Calculated properties

[HSE06+D3(BJ)] Mg6SeS2Te3 (space group P-62m) (remark: doubtful: it includes the strain energy of another functional's geometry): formation energy referenced to the P-6m2 phases of Mg2STe and Mg2SeTe = -0.116 meV per atom